Formula & Functional & Remark & Result \\
\hline
amorphous As29Se71 & r²SCAN+rVV10 & a learned potential made the glass & mean Born charge (As) 1.68 e; mean Born charge (Se) -0.68 e \\
amorphous Sb19Si18Te63 & r²SCAN+rVV10 & a learned potential made the glass & mean Born charge (Sb) 2.63 e; mean Born charge (Si) 1.80 e; mean Born charge (Te) -1.34 e \\
a-Al-O-N (42.9 at.% O and 14.3 at.% N, balance Al) & r²SCAN+rVV10 & a learned potential made the glass & mean Born charge (Al) 2.70 e; mean Born charge (N) -2.23 e; mean Born charge (O) -1.96 e \\
amorphous zirconium lanthanum oxynitride (La/(Zr+La) = 0.4, N/(N+O) = 0.3) & r²SCAN+rVV10 & a learned potential made the glass & mean Born charge (La) 4.21 e; mean Born charge (N) -3.31 e; mean Born charge (O) -2.74 e; mean Born charge (Zr) 4.76 e \\
amorphous Si65Ge15B11La9 oxide & r²SCAN+rVV10 & a learned potential made the glass & mean Born charge (B) 2.23 e; mean Born charge (Ge) 3.24 e; mean Born charge (La) 3.71 e; mean Born charge (O) -1.68 e; mean Born charge (Si) 3.27 e \\
a-Hf0.58Al0.25Ta0.17O1.96 & r²SCAN+rVV10 & a learned potential made the glass & mean Born charge (Al) 3.05 e; mean Born charge (Hf) 4.96 e; mean Born charge (O) -2.37 e; mean Born charge (Ta) 5.80 e \\
a-Ge0.33Te0.35Se0.32 & r²SCAN+rVV10 & a learned potential made the glass & mean Born charge (Ge) 2.24 e; mean Born charge (Se) -1.59 e; mean Born charge (Te) -0.63 e \\
a-Zn0.72Ge0.28O1.28 & r²SCAN+rVV10 & a learned potential made the glass & mean Born charge (Ge) 3.28 e; mean Born charge (O) -1.91 e; mean Born charge (Zn) 2.12 e \\
a-Se-Te-Ge (30 at.% Te and 20 at.% Ge, balance Se) & r²SCAN+rVV10 & a learned potential made the glass & mean Born charge (Ge) 2.45 e; mean Born charge (Se) -1.20 e; mean Born charge (Te) 0.34 e \\
amorphous silicon strontium boron oxynitride (Sr/(Si+Sr+B) = 0.24, B/(Si+Sr+B) = 0.17, N/(N+O) = 0.54) & r²SCAN+rVV10 & a learned potential made the glass & mean Born charge (B) 1.84 e; mean Born charge (N) -2.20 e; mean Born charge (O) -1.92 e; mean Born charge (Si) 3.14 e; mean Born charge (Sr) 2.47 e \\
amorphous In10S71Se19 & r²SCAN+rVV10 & a learned potential made the glass & mean Born charge (In) 2.65 e; mean Born charge (S) -0.32 e; mean Born charge (Se) -0.17 e \\
amorphous boron silicon oxynitride (Si/(B+Si) = 0.5, N/(N+O) = 0.1) & r²SCAN+rVV10 & a learned potential made the glass; the cells have voids & mean Born charge (B) 2.17 e; mean Born charge (N) -1.83 e; mean Born charge (O) -1.60 e; mean Born charge (Si) 3.24 e \\
a-Ta0.6Zr0.4O2.3 & r²SCAN+rVV10 & a learned potential made the glass & mean Born charge (O) -2.51 e; mean Born charge (Ta) 6.04 e; mean Born charge (Zr) 5.37 e \\
a-Si0.72Ti0.16Al0.12O1.94 & r²SCAN+rVV10 & a learned potential made the glass & mean Born charge (Al) 2.75 e; mean Born charge (O) -1.73 e; mean Born charge (Si) 3.36 e; mean Born charge (Ti) 3.81 e \\
a-InSnGaOx (In:Sn:Ga = 77:17:6) & r²SCAN+rVV10 & a learned potential made the glass & mean Born charge (Ga) 3.02 e; mean Born charge (In) 3.28 e; mean Born charge (O) -2.13 e; mean Born charge (Sn) 3.97 e \\
amorphous silicon zirconium oxynitride (Zr/(Si+Zr) = 0.08, N/(N+O) = 0.84) & r²SCAN+rVV10 & a learned potential made the glass & mean Born charge (N) -2.48 e; mean Born charge (O) -2.09 e; mean Born charge (Si) 3.30 e; mean Born charge (Zr) 4.43 e \\
amorphous aluminum boron oxynitride (B/(Al+B) = 0.2, N/(N+O) = 0.24) & r²SCAN+rVV10 & a learned potential made the glass & mean Born charge (Al) 2.71 e; mean Born charge (B) 1.98 e; mean Born charge (N) -2.10 e; mean Born charge (O) -1.86 e \\
amorphous Al67Hf17La16 oxynitride with 42% N & r²SCAN+rVV10 & a learned potential made the glass & mean Born charge (Al) 2.66 e; mean Born charge (Hf) 4.38 e; mean Born charge (La) 4.13 e; mean Born charge (N) -2.65 e; mean Born charge (O) -2.27 e \\
amorphous Al70Si30 oxynitride with 32% N & r²SCAN+rVV10 & a learned potential made the glass & mean Born charge (Al) 2.77 e; mean Born charge (N) -2.23 e; mean Born charge (O) -1.94 e; mean Born charge (Si) 3.16 e \\
a-Ti0.82Al0.18O1.91 & r²SCAN+rVV10 & a learned potential made the glass & mean Born charge (Al) 3.35 e; mean Born charge (O) -2.53 e; mean Born charge (Ti) 5.14 e \\
amorphous Ge15P10Se40Te35 & r²SCAN+rVV10 & a learned potential made the glass & mean Born charge (Ge) 2.43 e; mean Born charge (P) 0.99 e; mean Born charge (Se) -1.24 e; mean Born charge (Te) 0.10 e \\
amorphous Hf60Ti40 oxide & r²SCAN+rVV10 & a learned potential made the glass & mean Born charge (Hf) 5.23 e; mean Born charge (O) -2.54 e; mean Born charge (Ti) 4.86 e \\
amorphous Al70Nb24La6 oxide & r²SCAN+rVV10 & a learned potential made the glass & mean Born charge (Al) 2.94 e; mean Born charge (La) 4.13 e; mean Born charge (Nb) 5.13 e; mean Born charge (O) -2.03 e \\
a-Nb0.47Ti0.38Si0.15O2.23 & r²SCAN+rVV10 & a learned potential made the glass & mean Born charge (Nb) 6.09 e; mean Born charge (O) -2.41 e; mean Born charge (Si) 4.07 e; mean Born charge (Ti) 5.09 e \\
a-As0.13Te0.39Se0.48 & r²SCAN+rVV10 & a learned potential made the glass & mean Born charge (As) 1.71 e; mean Born charge (Se) -1.09 e; mean Born charge (Te) 0.76 e \\
amorphous Sn64Zr30Zn6 oxide & r²SCAN+rVV10 & a learned potential made the glass & mean Born charge (O) -2.22 e; mean Born charge (Sn) 4.16 e; mean Born charge (Zn) 2.28 e; mean Born charge (Zr) 5.03 e \\
a-Hf0.74Ti0.15Sc0.11O1.95 & r²SCAN+rVV10 & a learned potential made the glass & mean Born charge (Hf) 5.10 e; mean Born charge (O) -2.52 e; mean Born charge (Sc) 3.84 e; mean Born charge (Ti) 4.68 e \\
amorphous Ti59Al18Zr18Si5 oxide & r²SCAN+rVV10 & a learned potential made the glass & mean Born charge (Al) 3.18 e; mean Born charge (O) -2.41 e; mean Born charge (Si) 3.70 e; mean Born charge (Ti) 4.90 e; mean Born charge (Zr) 5.33 e \\
amorphous hafnium aluminum zirconium lanthanum oxynitride (Al/(Hf+Al+Zr+La) = 0.26, Zr/(Hf+Al+Zr+La) = 0.15, La/(Hf+Al+Zr+La) = 0.09, N/(N+O) = 0.31) & r²SCAN+rVV10 & a learned potential made the glass & mean Born charge (Al) 2.92 e; mean Born charge (Hf) 4.72 e; mean Born charge (La) 4.24 e; mean Born charge (N) -3.03 e; mean Born charge (O) -2.52 e; mean Born charge (Zr) 4.92 e \\
a-Ge0.1As0.05Te0.4Se0.45 & r²SCAN+rVV10 & a learned potential made the glass & mean Born charge (As) 1.79 e; mean Born charge (Ge) 2.58 e; mean Born charge (Se) -1.14 e; mean Born charge (Te) 0.44 e \\
amorphous Si69Mg31 oxide & r²SCAN+rVV10 & a learned potential made the glass & mean Born charge (Mg) 2.03 e; mean Born charge (O) -1.64 e; mean Born charge (Si) 3.12 e \\
a-La0.5Hf0.36Bi0.14O1.68 & r²SCAN+rVV10 & a learned potential made the glass & mean Born charge (Bi) 3.84 e; mean Born charge (Hf) 4.80 e; mean Born charge (La) 4.19 e; mean Born charge (O) -2.60 e \\